r2SCAN+rVV10//rev-vdW-DF2 gives the reaction CH2CNC* + O* → CHCNC* + OH* on the Ru(10-15) surface (remark: not checked against measurements) a reaction energy (each species adsorbed separately) of 0.27 eV.
r2SCAN ΔSCF on HSE06 geometries gives a Si atom (bonded to 1 H at 1.46 Å and 3 O at 1.60 to 1.64 Å; bonded to the added H; 1.0 Å into the amorphous SiO2 from the interface) at interstitial H (charge -1; 2.3 Å into the amorphous SiO2 from the interface) in a stack of amorphous HfO2 on amorphous SiO2 (remark: atoms' shifts narrowly missed their lab check; one small model of the interface; the frozen core made Si's shifts 12% too large in test molecules) a core-level Si 2p binding-energy shift (relative to the mean line inside the amorphous SiO2 without the defect) of -1.78 eV.
RPBE-D3//r2SCAN+rVV10 gives SiH4 adsorbed on bare Si(111), with adatoms and rest atoms (2×2) (coverage 0.65 per nm², intact) (remark: the same calculation in r2SCAN+rVV10 missed its lab check) an adsorption energy (negative if bound) of -0.22 eV.
PBE0-D3(BJ)/SMD//B3LYP-D4 with no outer waters predicts that the reaction [TiOF3(OH)]²⁻ + HF ⇌ [TiOF4]²⁻ + H2O in aqueous solution (remark: not checked against measurements, and ωB97M-V/SMD's mean absolute error on binding constants is 8.1 log units) has a log10 of the equilibrium constant at 25 °C of 11.1.
r2SCAN gives a Ga atom (bonded to 4 O at 1.77 to 1.94 Å) in amorphous InGaZnO4 (cooled at 3 K/ps) (defect-free, quenched sample 7) (remark: such values missed their lab check; a learned potential made the glass) a quadrupole coupling C_Q of ⁷¹Ga of 27.0 MHz and a field-gradient asymmetry η of 0.63.
r2SCAN+rVV10 gives a cluster of 6 molybdenum atoms on a silanized, (101)-oriented α-cristobalite SiO2 substrate with 2.4 trimethylsilyloxy and 2.4 OH groups per square nanometre (lowest heaped or upright form) (remark: may include a change of the surface itself; an atom lies within the surface) a shortest Mo-Mo distance within the cluster of 2.16 Å, a shortest distance to a surface H atom of 2.07 Å, a net Bader charge on the cluster of 0.41 e, a net Hirshfeld spin moment on the cluster of 0.0 μB and an adhesion energy against the free cluster frozen in this shape (positive if bound) of 2.53 eV.
HSE06//r2SCAN+rVV10 gives the reaction HCl(g) → HCl(surface, split or whole) on aminated monoclinic HfO2(001), with 3.8 bridging NH2 and 3.8 bridging OH per nm², after adsorbing 5.7 HCl per nm² (1.05 nm² cell) (remark: not checked against measurements; a rebuilt layer, which a real surface needn't reach; the starting surface has a lower form) a mean reaction energy (from zero up to this coverage) of -1.19 eV and a mean reaction energy (from 3.8 per nm² up to this coverage) of -0.52 eV.
rev-vdW-DF2//r2SCAN+rVV10 gives the ligand transfer O* + SOCl2 → O-SOCl* + Cl*, which hands Cl to a top In atom (originally bonded to 5 O) on bare bixbyite In2O3(111) (1.78 nm² cell) (remark: not checked against measurements; the barrier may be largely the molecule's release from another site; the ligand ends on another atom) an activation barrier (from the adsorbed state) of 0.60 eV, a transition-state energy (relative to the separated reactants) of -0.26 eV and a reverse barrier of 1.88 eV.
rev-vdW-DF2 predicts that gaseous ZnC7H15NS2 in the saturated vapor over solid Zn2(S2CNEt2)2(Et)2 (molecular crystal, space group P21/c, 2 formula units per primitive cell) (remark: this method missed its lab check on differences between like compounds; melting and decomposition are ignored; this method overstates metal-organics' vapor pressures, on average over tenfold; this functional's sublimation energies depend on the pseudopotentials) has a mole fraction (at the temperature where the vapor pressure is 1 Torr) of 1.
transition-state theory on r2SCAN+rVV10 predicts that the reaction Hf(OiPr)4 → Hf(OiPr)3* + OiPr* (Hf(OiPr)4 = tetraisopropoxohafnium) at a full inhibitor layer of aniline (bound by aniline → C6H6N* + ½ H2; 2.0 per nm²), less one molecule per cell, on bare W(110) (1.48 nm² cell, gas at 10 Pa) (remark: not checked against measurements; an unconfirmed saddle; the product can fall back, so it assumes a further step that takes 1 s; with estimated vibrations) has a log10 of the net rate per site in s⁻¹, ignoring competing reactions (150 °C) of -8.4, a log10 of the net rate per site in s⁻¹, ignoring competing reactions (250 °C) of -6.8 and a log10 of the net rate per site in s⁻¹, ignoring competing reactions (350 °C) of -5.7.
PBEsol on r2SCAN+rVV10 geometries predicts that a ferroelectric Pca2_1 HfO2(001) film sandwiched between C-terminated TaC(111) electrodes under short-circuit conditions (8 cation planes thick, rock-salt TaC strained to fit the film, single domain, polarization counted from cubic fluorite) (remark: not checked against measurements; an electrode reconstructed; an interface reacted) has an out-of-plane electric field in the film (negative if it opposes the polarization) of 2.4 MV/cm.
r2SCAN gives an O atom (bonded to 3 In; 3.17 Å from the defect) at an O vacancy (charge 0; the missing O was bonded to 3 In; nearest metals In at 1.5 Å, In at 2.1 Å, In at 2.5 Å, Zn at 2.8 Å and Zn at 3.3 Å) in amorphous In-Ga-Zn oxide (In:Ga:Zn = 4:2:3) (remark: such values missed their lab check; a learned potential made the glass; the sign means little, as η is near 1) a quadrupole coupling C_Q of ¹⁷O of 3.58 MHz and a field-gradient asymmetry η of 0.97.
r2SCAN+rVV10 gives anatase-type TiO2 containing 1 interstitial Li and 1 Ti-site In for every 8 formula units (lowest arrangement found, stress-free) (remark: this method missed its lab check; these methods wrongly put other TiO2 phases below rutile) an energy relative to the rutile phase of 12.1 meV per formula unit.
r2SCAN+rVV10 gives the reaction N-SiH2(NEt2)* + N → N-SiH2(NEtCHMe)* + NH (hydrogen abstraction by a radical; following N-H* + SiH2(NEt2)2 → N-SiH2(NEt2)* + HNEt2; the grafted Si is bonded to one NH of the surface) on β-Si3N4(0001) with 6.0 NH2 and 6.0 NH per nm² (1.50 nm² cell) (remark: charges from the smooth valence density) a Bader charge of the reacting C atom at the transition state of 0.36 e, a Bader charge of the reacting H atom at the transition state of 0.26 e and a Bader charge of the reacting N atom at the transition state of -0.31 e.
scalar-relativistic ωB97M-V predicts that an isolated pair of neutral He and Zn atoms (lowest electronic state found, spin-unrestricted) (remark: unlike r2SCAN's) has a net number of unpaired spins (0.4 Å apart) of 0.00, a net number of unpaired spins (0.45 Å apart) of 0.00 and a net number of unpaired spins (0.5 Å apart) of 0.00.
r2SCAN gives Re at the Σ13 (510)[001] symmetric tilt grain boundary in bcc Mo (most stable site, one solute atom per 0.76 nm²) a shortest Re-Mo distance from the solute of 2.54 Å, a Bader charge of the Re solute of -0.76 e and a Voronoi volume of the Re solute of 15.7 Å³.
r2SCAN+rVV10 predicts that (0001)-oriented wurtzite Al0.67Sc0.33N between shorted (110)-oriented tungsten electrodes (6 cation planes thick, ordered alloy with zigzag chains of the rarer cation, bcc W strained to fit the film, abrupt single-domain model, at the interface that the polarization points away from) (remark: not checked against measurements) has a distance from the film's outermost cations to the electrode's first plane of 2.57 Å, a buckling of the electrode's first plane of 0.25 Å, a Bader charge of the nearer half of the electrode of 3.36 e/nm², a mean Bader charge of the film's outermost N of -2.00 e and a greatest height of the film's N beyond its outermost cations of 0.91 Å.
PBE0-D3(BJ)/SMD//B3LYP-D4 gives hydrolysis of the Ga–P bond in the GaP cluster model Ga(OH)2(H2O)-PH2 by H2O in aqueous solution (no further explicit waters, etchant at 1 mol/L, hydrolysis) (remark: this method missed its lab check; includes the metal's uptake of water; the metal may hold too few waters) a Gibbs energy of the reactant complex relative to the separated reactants (25 °C) of -0.1 kJ/mol, a Gibbs energy of the first transition state relative to the separated reactants (2 H transfers, 25 °C) of 69.1 kJ/mol, a Gibbs energy of the intermediate relative to the separated reactants (with the bond whole and no new group other than water on the metal, 25 °C) of 13.9 kJ/mol and a Gibbs energy of the product complex relative to the separated reactants (25 °C) of 10.9 kJ/mol.
r2SCAN-D4//ωB97X-D3(BJ) gives CH⁻ formation by electron attachment to gas-phase HCS with loss of a neutral sulfur atom (remark: not checked against measurements) a thermochemical threshold energy at 0 K of 4.77 eV.
r2SCAN+rVV10 gives a C atom (bonded to 2 O and C, and to Ni of the surface) of intact adsorbed CF3COOH on bare NiAl(110) (coverage 1.08 per nm²) a shortest bond length C-O of 1.35 Å, a longest bond length C-O of 1.56 Å, a bond length C-C of 1.53 Å, a bond length C-Ni (to the surface) of 1.96 Å and a height above the adsorbate-free surface's top heavy atom of 1.7 Å.
B2GP-PLYP-D3(BJ)//ωB97X-D3(BJ) gives the gas-phase dissociative ionization e⁻ + IrH(PF3)2 → Ir(PF3)2⁺ + H + 2 e⁻ (remark: not checked against measurements) a thermochemical threshold energy at 0 K of 10.69 eV.
r2SCAN gives monoclinic (P21/c) Hf0.5Zr0.5O2 with Mg on 3.12% of the cation sites and compensating vacancies on 1.56% of the O sites (stress-free, one quasi-random Zr16Hf15MgO63 cell) (remark: not checked against measurements) a calculated band gap (counting any defect levels) of 4.30 eV.
scalar-relativistic r2SCAN gives the Nb–Cd pair (neutral atoms, isolated) (lowest electronic state found, spin-unrestricted) an expectation value of S² (1.3 Å apart) of 8.76, an expectation value of S² (1.4 Å apart) of 8.76, an expectation value of S² (1.5 Å apart) of 8.76, an expectation value of S² (1.6 Å apart) of 8.76, an expectation value of S² (1.8 Å apart) of 8.76 and an expectation value of S² (2 Å apart) of 8.77.
PBEsol ΔSCF on r2SCAN+rVV10 geometries gives an O atom (bonded to C, and to Zr of the surface; O-C 1.17 Å, O-surface Zr 2.44 Å; one of 2 alike) of intact adsorbed Mo(CO)6 on bare monoclinic ZrO2(-111) (coverage 0.75 per nm²) (remark: not checked against measurements) a core-level O 1s binding-energy shift (relative to O bonded to C in gaseous hexacarbonylmolybdenum) of -1.82 eV.